Calculated properties

formula & system & theory & remark & ferroelectric switching barrier [meV per formula unit] \\
\hline
strontium- and zirconium-codoped wurtzite AlN, with 12.5% and 12.5% of cation sites occupied, respectively & stress-free, one quasi-random Al36Sr6Zr6N48 cell, uniform polarization reversal through the layered hexagonal structure & HSE06 on r2SCAN+rVV10 geometries & not checked against measurements & 203.7 \\